DFT results

At the r²SCAN level, an In atom (bonded to 5 O; 3.05 Å from the defect) at an O vacancy (charge 0; the missing O was bonded to 3 Ga; nearest metals Ga at 1.5 Å, Ga at 1.7 Å, Ga at 2.5 Å, In at 3.0 Å and Ga at 3.3 Å) in a-InGaO (In:Ga = 1:1) (remark: not checked against measurements; a learned potential made the glass; with the core hole its sign may differ) shows a ΔE_B(In 1s, initial state) with respect to the pristine-film In average of -0.07 eV and a ΔE_B(In 1s, initial state) with respect to the same site in the defect-free cell of 0.24 eV.